First-principles data

Within rev-vdW-DF2, the reaction AlCl3* → AlCl2* + Cl* on Al-terminated γ-TiAl(110) precovered with 3.7 CH3CH(CH3)O per nm² (1.37 nm² cell) (remark: this method missed its lab check on clean surfaces' barriers; the layer rearranges into a higher form than its reference, and a lower one may exist; the search may have missed a lower arrangement of the layer; any barrier to entering the layer is left out; no saddle, as the path falls straight to the products) is found to have a barrier along the proposed path, relative to the gas-phase reactant of -1.62 eV.
the reaction RhCl(PF3)2* → RhCl(PF3)* + PF3* on Rh(211) was studied in rev-vdW-DF2 (remark: this method missed its lab check; it probably has a faster way to split; no saddle, as the path falls straight to the products), where its barrier along the proposed path, relative to the gas-phase reactant equals -4.03 eV.